{"compound": "FeRu", "space_group": "No. 194", "method": "GGA-PBEsol", "calculated density [g cm⁻³]": 10.90, "decomposition energy (negative if stable) [meV atom⁻¹]": 145, "D(EF) [per eV per atom]": 1.15}
{"compound": "Cu2GeSiO6", "space_group": "No. 51", "method": "r²SCAN+U", "volume [Å3/atom]": 11.8}
{"compound": "Zr2TiMo4CrN3", "space_group": "P4/mmm", "method": "GGA-PBEsol", "calculated density [g cm⁻³]": 8.40, "decomposition energy (negative if stable) [meV atom⁻¹]": 79, "D(EF) [per eV per atom]": 0.49}
{"compound": "Ba2Sr3(BO3)3Cl", "space_group": "No. 20", "method": "G0W0@r²SCAN (with r²SCAN's spin-orbit coupling added)", "theoretical direct QP gap (G₀W₀+SOC) [eV]": 6.66, "theoretical G0W0+SOC direct–fundamental gap difference [eV]": 0.08}
{"compound": "Li2CoO2", "space_group": "No. 73", "system": "element: Li", "method": "r²SCAN+U", "average binding energy of lithium to the host lattice [eV]": 3.34, "V_avg for 100% Li extraction [V]": 3.34, "(V_filled − V_empty)/V_empty for Li insertion [%]": 6.0, "energy above competing phases after complete Li removal [meV atom⁻¹]": 379, "cathode specific energy vs. Li metal [Wh/kg]": 1708}
{"compound": "Cu2SnPS4F", "space_group": "P21/c", "system": "no spin", "method": "r²SCAN+rVV10", "calculated density [g cm⁻³]": 4.20, "cohesive energy Ec [eV/atom]": 3.86}
{"compound": "TiNi5Ge", "space_group": "No. 139", "method": "r²SCAN", "remark": "the magnetic order is undecided", "maximum on-site magnetic moment [Bohr magnetons]": 0.12, "magnetization [T]": 0.01, "unsigned degree of spin polarisation at EF [%]": 10, "lowest energy among non-FM spin configurations, referenced to FM [meV per magnetic atom]": 1}
{"compound": "AlSi3N5", "space_group": "No. 6", "method": "r²SCAN", "net magnetic moment μ [Bohr magnetons per atom]": 0.00}
{"compound": "CsK2P", "space_group": "No. 225", "system": "(100)-oriented surface", "method": "r²SCAN", "remark": "may be polar", "γ_surf [J m⁻²]": 0.48}
{"compound": "Ba3YInSb4", "space_group": "No. 12", "method": "r²SCAN", "volume [Å3/atom]": 37.1}
{"compound": "Mg4BeSi5F30", "space_group": "No. 2", "method": "r²SCAN", "net magnetic moment μ [Bohr magnetons per atom]": 0.00}
{"compound": "Ca2LuY2Co5C5", "space_group": "No. 131", "method": "r²SCAN", "maximum on-site magnetic moment [Bohr magnetons]": 1.48, "lowest energy among non-FM spin configurations, referenced to FM [meV per magnetic atom]": -64}
{"compound": "BaSr5As3", "space_group": "P-1", "method": "r²SCAN", "maximum on-site magnetic moment [Bohr magnetons]": 0.17, "magnetization [T]": 0.00, "unsigned degree of spin polarisation at EF [%]": 0.00, "lowest energy among non-FM spin configurations, referenced to FM [meV per magnetic atom]": -67}
{"compound": "Mn3SnB", "space_group": "No. 221", "method": "r²SCAN", "formation energy from the elements [eV/atom]": -0.12}
{"compound": "K2VO(SeO4)2", "space_group": "Cc", "method": "r²SCAN", "maximum on-site magnetic moment [Bohr magnetons]": 0.67, "magnetization [T]": 0.00, "lowest energy among non-FM spin configurations, referenced to FM [meV per magnetic atom]": -1}
{"compound": "Ni2HfO5", "space_group": "No. 55", "method": "r²SCAN+U", "theoretical energy band gap [eV]": 0.87}
{"compound": "CsBaLaIrO6", "space_group": "No. 216", "method": "r²SCAN", "formation energy from the elements [eV/atom]": -2.20}
{"compound": "Pd3TiO5", "space_group": "No. 10", "method": "HSE06", "formation energy from the elements [eV/atom]": -1.39}
{"compound": "ordered InTe0.5S2.5", "space_group": "No. 8", "method": "r²SCAN+rVV10", "theoretical energy band gap [eV]": 0.53}
{"compound": "Sc4FePd3Sb4", "space_group": "P-43m", "system": "double counting: fixed, bands: pbesol, kelvin: 600", "method": "PBEsol+DMFT at 600 K with a fixed double counting", "smaller of the magnetic-ion shares of the valence and conduction band edge states in DMFT, taken as 0 when no gap exists or a wide band sets it [%]": 0.00}
{"compound": "Ca4PbTe5", "space_group": "I4/m", "method": "HSE06", "theoretical energy band gap [eV]": 2.32}
{"compound": "V3PdAu2", "space_group": "No. 59", "method": "r²SCAN", "remark": "the magnetic order is undecided", "net magnetic moment μ [Bohr magnetons per atom]": 0.00}
{"compound": "MnRh3Sb4", "space_group": "No. 26", "method": "r²SCAN+rVV10", "net magnetic moment μ [Bohr magnetons per atom]": 0.00}
{"compound": "GaSnTaO6", "space_group": "P-1", "method": "r²SCAN+rVV10", "net magnetic moment μ [Bohr magnetons per atom]": 0.00}